At the HSE level, N on Al's site in wurtzite AlN in P63mc (charge -2, spin 1, about Cs symmetry, nucleus: Al with 4 N at 1.81 to 1.96 Å, 2.41 Å from the atom with the most spin) (remark: the isotropic part lacks core polarization) shows an isotropic ²⁷Al hyperfine coupling a of -4.17 MHz and an axial ²⁷Al hyperfine coupling b (A∥ = a + 2b) of 1.66 MHz.
According to PBEsol on HSE06 geometries, the point defect As_Al in alpha-Al2O3 in R-3c, No. 167 (charge -1, spin 1/2, about C3 symmetry, nucleus: Al with 6 O at 1.89 to 1.95 Å, 3.11 Å from the atom with the most spin) (remark: the isotropic part lacks core polarization) has an isotropic ²⁷Al hyperfine coupling a of -1.86 MHz and an axial ²⁷Al hyperfine coupling b (A∥ = a + 2b) of 0.60 MHz.